Compound & Symmetry & Functional & Result \\
\hline
Li2Pt3S4 & P21/c & r²SCAN+rVV10 & net moment 0.00 μB per atom \\
2H-LiNbS$_2$ & - & r²SCAN+rVV10 & energy of formation -1.52 eV per atom \\
Rb$_2$AuInI$_6$ & P1, triclinic & r²SCAN+rVV10 & volume 44.0 Å³ per atom \\
NaMn2AsS & P2/m & DFT-r2SCAN & net moment 0.00 μB per atom \\